According to hybrid DFT (HSE06), interstitial carbon neighboring an interstitial oxygen atom in 4H-silicon carbide (4H polytype, charge +1, spin 1/2, about Cs symmetry, nucleus: C with 2 C at 1.44 to 1.48 Å and 1 Si at 1.72 Å, part of the defect and with the most spin) has a smallest-magnitude principal value of the ¹³C hyperfine tensor of 3.04 MHz, a middle principal component of the carbon-13 HFC tensor (ordered by magnitude) of 4.37 MHz, a largest-magnitude principal component of the carbon-13 HFC tensor of 161 MHz and a part of the ¹³C hyperfine constant a_iso due to core-electron spin polarization of -61.2 MHz.